DFT results

SiSe2 [P63/mmc] was studied in rev-vdW-DF2 (remark: doubtful), where its density of states N(E) averaged over approximately E_F ± 0.2 eV equals 0.433 states/eV per atom.
Within DFT-r2SCAN, orthorhombic Cu3AsTe4 [No. 31] (ε_biax = -0.75% in the (001) plane) is found to have an atomic volume of 26 Å3/atom.
Within SevenNet-l3i5 (machine-learned potential), CsNbO3 [P4mm] is found to have an E_f of -2.4 eV atom⁻¹.
Within vdW-DF2, Ga3Al5N7As [P3m1] is found to have a density of states N(E) averaged over approximately E_F ± 0.4 eV of 0.077 states/eV per atom.
Within r2SCAN+SOC, La2Pd4GaAl3 [P-4m2] (-3.6% uniaxial strain along [001]) (remark: doubtful) is found to have a density of states N(E) averaged over approximately E_F ± 0.2 eV of 0.550 states/eV per atom and a strain energy per atom of 3.998 meV atom⁻¹.
Within DFT (LDA), monoclinic CdGePSb [No. 7] (P1 atomic arrangement with 50% mixed pairs) (remark: doubtful: it includes the strain energy of another functional's geometry) is found to have an E_f of 0.1 eV atom⁻¹.
Within DFT-HSE06, monoclinic BaPd2As2 [No. 12] (P = 3 GPa) (remark: doubtful: it includes the strain energy of another functional's geometry) is found to have a H − H(I4/mmm) of -34.26 meV atom⁻¹.
Within vdW-DF3-opt1, monoclinic Zr2MoSi2 [No. 12] is found to have a density of states N(E) averaged over approximately E_F ± 0.2 eV of 0.524 states/eV per atom.
Within HISS, CoZn [Pmmn] (remark: doubtful: it relaxed to a cell whose proportions differ from the given one's by over 8%) is found to have a density of states N(E) averaged over approximately E_F ± 0.2 eV of 0.262 states/eV per atom, a spin polarisation in the vicinity of the Fermi level of -24.86 % and a highest spin magnetic moment among all atomic sites of 1.870 μB.
Within r2SCAN+D3(BJ), tetragonal niobium tetrafluoride [No. 139] (ε_biax = +1% in the (001) plane) (remark: doubtful: the average over energy may be far from the value at the Fermi level itself, and can even change the other way) is found to have a density of states N(E) averaged over approximately E_F ± 0.2 eV of 0.374 states/eV per atom.
Within DFT-HSE06, trigonal CaMg5As4 [No. 164] (ε_biax = -1% in the (0001) plane) is found to have a calculated E_g^dir of 2.130 eV, a harmonic mean of the directional hole effective masses of 0.254 m_e, a strain energy per atom of 1.816 meV atom⁻¹ and a half-trace of the in-plane stress tensor (compression negative) of -1.433 GPa.
trigonal V3S2Te4 [No. 156] (AFM stacking of FM (11-20) layers) was studied in DFT-HSE06, where its calculated E_g equals 0.0 eV.
Within DFT-PBEsol, tetragonal CoPtNiGa [No. 129] is found to have an E_f of -0.3 eV atom⁻¹.
tetragonal CrFe5Zn2 [No. 139] was studied in rVV10 (remark: doubtful), where its bulk modulus B equals 165 GPa.
orthorhombic RbNaMnF5 [No. 47] was studied in DFT-r2SCAN, where its atomic volume equals 17 Å3/atom.
Within PET-MAD-S 1.6+D3(BJ) (machine-learned potential), triclinic ZrICl [No. 1] (P1-type ordering) is found to have an atomic volume of 28 Å3/atom.